DFT results

Task: estimate the r²SCAN+rVV10 result for a C atom (in C4H10AlO; bonded to H, O and 2 C) of reacted AlMe2(OiPr) (split into C4H10AlO (on O) and CH3 (on Si)) on amorphous SiO2 with 4.1 OH groups/nm² (coverage 0.69 × 10¹⁴ cm⁻²) (remark: one small patch, and a learned potential made the glass; the surface is metastable, as it has a lower form; other products may be lower).
Answer: bond distance R(C–H) 1.09 angstrom, bond distance R(C–O) 1.44 angstrom, length of the C–C bond 1.52 angstrom and height above the topmost non-hydrogen atom of the adsorbate-free surface 1.7 angstrom